Computed values

[r²SCAN+U] Am3Cr4LuO12 (space group Pm, #6): volume = 11.3 A^3/atom
[r²SCAN+rVV10] O3PdTe (space group C2/m, #12): volume = 13.4 A^3/atom
[r²SCAN+rVV10] EuBi3O4Cl3 (space group I4mm): volume = 18.6 A^3/atom
[r²SCAN] CoPdPt2 (space group R3m): volume = 14.3 A^3/atom